Simulation summary

PET-OMat-S (machine-learned potential) predicts that As substituting for Ge (next to 1 Ge and 3 Si) in Ge3Si (space group P63mc) (under -1.6% of biaxial strain in the (0001) plane, 1 in 24) has a substitution energy of 0.28 eV.
PET-OMat-S (machine-learned potential) predicts that Al substituting for Si in YScSi2O7 (space group C2) (1 in 6) has a substitution energy of 1.72 eV.
DFT-PBE predicts that the point defect C_N (site 2 of 6) in Ga₄ScAlN₆ (space group Cm, monoclinic) (1-in-18 replacement) has a substitution energy of 4.09 eV.
DFT-PBEsol gives Cu substituting for Cr in TiCrP (space group P-62m) (1 in 9) a substitution energy of 0.90 eV.
MACE-MPA-0 (machine-learned potential) predicts that the point defect Br_Se (site 2 of 3) in Mg₂Hg₂TeSe₃ (space group R3m, rhombohedral) (1-in-12 replacement) has a substitution energy of -0.34 eV.
optB86b-vdW predicts that the point defect Pb_Sc in Sc₂InN₃ (space group Immm, orthorhombic) (1-in-10 replacement) (remark: doubtful: it includes the strain energy of another functional's geometry) has a substitution energy of 7.16 eV.
DFT (LDA) gives As substituting for Si in Ta2Si (space group I4/mcm) (1 in 8) (remark: doubtful: it includes the strain energy of another functional's geometry) a substitution energy of 0.83 eV.
DFT-PBE predicts that the point defect Zr_Ti (6-fold site) in Ti₃C₂Ge (space group P6₃/mmc, hexagonal) (1-in-24 replacement) (remark: doubtful: it includes the strain energy of another functional's geometry) has a substitution energy of 0.45 eV.
DFT-r2SCAN gives the point defect Si_Ga in Sc₂GaAlO₆ (space group R3, rhombohedral) (1-in-4 replacement) a substitution energy of 0.64 eV.
DFT-PBEsol gives the point defect Cd_In (site 2 of 3) in TlIn₃N₄ (space group P3m1, trigonal) (1-in-12 replacement) a substitution energy of 2.12 eV.
DFT (LDA) gives Bi substituting for Mo (site 2 of 2) in NbWMo2S8 (space group P3m1) (1 in 6) (remark: doubtful: it includes the strain energy of another functional's geometry) a substitution energy of 5.65 eV.
DFT-PBEsol gives the point defect Sc_Ti in TiW (space group Cmmm, orthorhombic) (1-in-16 replacement) a substitution energy of 0.85 eV.
DFT-r2SCAN gives P substituting for S (next to 3 Zr) in ZrVS4 (space group P-6m2) (under +1% of biaxial strain in the (0001) plane, 1 in 16) (remark: doubtful: it includes the strain energy of another functional's geometry) a substitution energy of 2.73 eV.
DFT-r2SCAN gives Zn substituting for Ag in Ag2Ta2S3Te3 (space group Amm2) (1 in 6) (remark: doubtful: it includes the strain energy of another functional's geometry) a substitution energy of -0.09 eV.
DFT-PBE gives the point defect S_F in Sc₂H₃F₃ (space group R32, rhombohedral) (1-in-12 replacement) a substitution energy of 4.86 eV.
DFT-PBE gives Au substituting for Ni (site 1 of 2) in CoNi3Si8 (space group Cmmm) (1 in 6) a substitution energy of 2.40 eV.
DFT-PBE gives the point defect As_Si (site 1 of 2) in PtPdSi₂ (space group P2₁/m, monoclinic) ((010) biaxial strain ε∥ = -3% (ordered-cell indexing), 1 of 16 sublattice sites) (remark: doubtful: it includes the strain energy of another functional's geometry) a substitution energy of 1.01 eV.
PET-OMat-S (machine-learned potential) gives the point defect S_C (next to 4 Nb and 2 Sc) in Sc₂Nb₂BC (space group Cm, monoclinic) (1-in-4 replacement) a substitution energy of -1.14 eV.
DFT-PBE predicts that the point defect Sn_In (site 4 of 4) in In₂GaN₃ (space group P3m1, trigonal) (1-in-12 replacement) (remark: doubtful: it includes the strain energy of another functional's geometry) has a substitution energy of 0.48 eV.
DFT (LDA) gives the point defect Ta_Hf in HfNbS₄ (space group P-3m1, trigonal) (1-in-4 replacement) (remark: doubtful: it includes the strain energy of another functional's geometry) a substitution energy of 1.44 eV.
DFT-PBEsol gives the point defect Al_Ge in ordered Ge₀.₅Sn₀.₅O₂ (space group Cmmm, orthorhombic) (1-in-4 replacement) (remark: doubtful) a substitution energy of -1.73 eV.
SevenNet-0+D3(BJ) (machine-learned potential) gives O substituting for N (site 3 of 4) in alpha-Si3N4 (space group P31c) (1 in 16) a substitution energy of -1.06 eV.
optB86b-vdW gives C substituting for N (next to 2 Ge and 1 Si) in Ge3Si3N8 (space group P-6) (1 in 16) (remark: doubtful: it includes the strain energy of another functional's geometry) a substitution energy of 3.18 eV.
BLYP predicts that the point defect Au_Pt in PtCuAl₂ (space group P4mm, tetragonal) (1-in-8 replacement) (remark: doubtful: it includes the strain energy of another functional's geometry) has a substitution energy of 1.07 eV.